{"compound": "Al substituting for Ni at the (011) twin boundary in MnP-type NiSi", "system": "1.51 solute atoms per nm²", "method": "r2SCAN meta-GGA", "remark": "not checked against measurements", "segregation energy from the same sort of site in bulk NiSi (negative if bound) (most stable site) [eV]": -0.68}